## KMgAsCl6 [P312], using the KMgSbCl6 cell parameters
r2SCAN meta-GGA results
mean distance to the closest neighbouring atom: 2.613 angstrom
average nearest-neighbor distance at the 6-coordinate As site: 2.535 angstrom